DFT results

We ran r2SCAN on ordered Al0.2Sc0.6Ga0.2N [R3m] and found that its atomic volume is 10.4 Å3/atom.